DFT results

BaTh2Sb2S [P4/nmm], (001) surface / r2SCAN+rVV10 / surface energy per unit area 0.47 J/m2
CaY6ZrCON6 [P4/mmm] / r2SCAN+rVV10 / shear modulus G 129 GPa / tensile modulus 309 GPa
Ru3Co(0001) [P63/mmc] / RPBE (remark: on (0001), next to Ru) / dissociative adsorption barrier of gas-phase H2O (RPBE) 0.66 eV / dissociation barrier of adsorbed H2O (RPBE) 0.83 eV / H2O dissociation TS energy (RPBE) 0.66 eV / RPBE dissociative adsorption energy of H2O (adjacent fragments) -0.43 eV
Be5Ge2Si3N10 [P21] / r²SCAN / mean atomic volume 8.6 A^3/atom
NiEr6I10 [P-1] / r2SCAN+rVV10 / E_f -1.38 eV/atom
BeMgTe2 [Pna21] / r²SCAN / bulk modulus K 47 GPa
InGaS2 [I4/mcm] / r²SCAN / mean atomic volume 23.5 A^3/atom
Y2Sc2O6H2Se [P63/mmc] / G0W0@r2SCAN (with r2SCAN's spin-orbit coupling added) / smallest direct bandgap in single-shot GW (G₀W₀) with spin–orbit effects 3.25 eV / smallest vertical gap minus band gap by single-shot GW including spin-orbit effects 0.00 eV
Ti3RhLaPb3O12 [R3] / r²SCAN / shear modulus G 56 GPa / tensile modulus 150 GPa
Cs2NaAl2AsSe3 [Pnma] / r2SCAN+rVV10 / mean atomic volume 30.7 A^3/atom
Pt5Mg3Ge(115) [P4/nmm] / r²SCAN / surface energy per unit area 1.34 J/m2
AuPd2Er5 [P4/ncc] / r²SCAN / mean atomic volume 23.9 A^3/atom